HSE06 ΔSCF on r²SCAN+rVV10 geometries predicts that an O atom (in C6H20HfN3O3Zr; bonded to Zr and Hf) of the adsorbed product of the step Zr-O-H* + Hf(NMe2)4 → Zr-O-Hf(NMe2)3* + HNMe2 (earlier: ZrCl4 binds at O-H and loses Cl as HCl, then H2O replaces the grafted group's Cl with OH, releasing HCl (three times)) on α-cristobalite SiO2(101) surface with 4.9 single silanol groups per nm² (coverage 0.61 per nm²) (remark: not checked against measurements; the product may have lower forms) has a core-level O 1s binding-energy shift (relative to O bonded to 2 H in gaseous H2O) of -4.34 eV. r²SCAN-D4//ωB97X-D3(BJ) predicts that gaseous 1,2,4,5-C6H2F4 (name: 1,2,4,5-tetrafluorobenzene) (remark: this method's mean absolute error is over its lab check's limit; the ion is at best metastable) has an adiabatic electron affinity of -0.12 eV. r2SCAN predicts that the (O_i–Ti_Hf) defect complex in monoclinic hafnium oxide [P2_1/c, #14] (charge 0, on the O site with 3 Hf at 2.04 to 2.14 Å, atom: Ti with 7 O at 1.89 to 2.38 Å, part of the defect) has a Bader charge of Ti (ground state) of 2.31 e. one-shot HSE06 on r²SCAN+rVV10 orbitals and geometries gives free-standing Al2O3(001) (θ parent phase, C2/m, thickness of 6 cation layers) (indexed on a 11.8 × 2.9 × 5.6 Å cell, 2×1 cell, with 1 NH3 taken up on each face per 34 Å² cell) (remark: not checked against measurements) a surface energy (mean of both faces, relative to the crystal and free NH3 at 0 K) of 1.17 J/m², an energy relative to the bulk α (corundum, R-3c) phase and free NH3 at 0 K of 253.0 meV per cation, an energy of the crystal that it was cut from relative to the bulk α (corundum, R-3c) phase of 45.1 meV per cation and an energy change from the bare film (per NH3 taken up, negative if favorable) of -2.522 eV. CCSD(T)//ωB97X-D3(BJ) predicts that Cl⁻ formation from gaseous CCl2I by electron-induced ion-pair dissociation, leaving CClI⁺ (remark: not checked against measurements) has a thermochemical threshold energy at 0 K of 7.98 eV. HSE06-D3(BJ)//r²SCAN+rVV10 predicts that the reaction [C11H19O2]* + HfCp(NMe2)3 → NMe2* + [C11H19O2]Hf(C5H5)(NMe2)2 (HfCp(NMe2)3 = (cyclopentadienyl)tris(dimethylamido)hafnium) at a full inhibitor layer of 2,2,6,6-tetramethyl-3,5-heptanedione (enol) (bound by Hthd + NH2* → C11H19O2* + NH3; 1.7 per nm²) on amorphous Si3N4 surface with 4.3 NH2 nm⁻² and 4.3 NH nm⁻² (1.16 nm² cell) (remark: not checked against measurements; from a constrained structure, not a true saddle; its edge-sharing tetrahedra may be unusually reactive; one patch of a glass that a learned potential made; the slab has a lower form) has a transition-state energy (relative to the separated reactants) of 7.12 eV and an activation barrier (from the adsorbed state) of 7.87 eV. r2SCAN predicts that a single Rh atom inserted into an amorphous SiCN:H network with 39 at.% H (charge -1, mean over cells' lowest sites) (remark: this method missed its lab check; the glass is a bond-switching model) has a distance from Rh to its nearest atom of 1.70 Å. r²SCAN-D4//ωB97X-D3(BJ) gives the gas-phase dissociative ionization e⁻ + PO(OMe) → PO + OCH3⁺ (rearranged) + 2 e⁻ (remark: not checked against measurements) a thermochemical threshold energy at 0 K of 11.56 eV. RPBE//rev-vdW-DF2 predicts that the O-transfer step from adsorbed N2O to the Rh(111) surface, N2O* → N2* + O* (remark: the reactant is unbound in this method, so this means little) has an activation barrier from the adsorbed reactant of 0.17 eV. r2SCAN predicts that zinc blende Al0.75Sc0.25N with Zn on 2.08% of the cation sites and Si on 2.08% of the cation sites (stress-free, one quasi-random Al34Sc12SiZnN48 cell) (remark: the same calculation in HSE06 missed its lab check) has a computed band gap (counting any defect levels) of 2.89 eV. optB88-vdW//rev-vdW-DF2 predicts that the formation of NH2NH* and H* from N2H4* on the Ru(0001) slab with EtCp preadsorbed at a surface density of 1.3 nm⁻² (1.59 nm² cell) (remark: the same calculation in rev-vdW-DF2 missed its lab check on clean surfaces' barriers) has an activation barrier from the adsorbed reactant of 0.90 eV and a reverse activation barrier from the separately adsorbed products of 1.58 eV. binary-encounter-Bethe (BEB) theory on Hartree-Fock orbitals with an ωB97M-V threshold gives gaseous Ca(OH) (name: hydroxocalcium) (remark: not checked against measurements) a total electron-impact ionization cross section at 50 eV of 6.66 Å², a total electron-impact ionization cross section at 70 eV of 6.33 Å², a total electron-impact ionization cross section at 100 eV of 5.72 Å², a total electron-impact ionization cross section at 200 eV of 4.21 Å², a total electron-impact ionization cross section at 500 eV of 2.37 Å² and a total electron-impact ionization cross section at 1000 eV of 1.42 Å². PBEsol predicts that cleavage through a sheet of Nb on Co sites in the (0001) plane of Co [P63/mmc] (4.78 Nb per nm² or 1 per 4 primitive cells of the plane, neutral cell, cut between atomic planes 1.98 Å apart, with Nb on the relaxed surface after cleaving) has a work function (of the face with Nb) of 4.72 eV. LAK on r²SCAN geometries gives an O atom (bonded to 1 In, 1 Ga and 1 Zn at 1.81 to 2.12 Å) in a-In–Ga–Zn–O with cation ratio In:Ga:Zn = 5:1:3 (defect-free, quenched sample 3) (remark: such values missed their lab check; a learned potential made the glass) a quadrupole coupling C_Q of ¹⁷O of 4.87 MHz. ωB97M(2)//PBE0-D3(BJ) gives the gas-phase reaction Te(NHMe)2 → Te(NHMe) + NHMe (remark: not checked against measurements) a bond dissociation enthalpy at 298 K of 210.1 kJ/mol. rev-vdW-DF2 predicts that an antiparallel bilayer of MoS2 in AbA BaB stacking (sites lettered from the bottom, anions in capitals) (remark: not checked against measurements) has a valence band maximum relative to the vacuum above of -5.736 eV and a conduction band minimum relative to the vacuum above of -4.469 eV.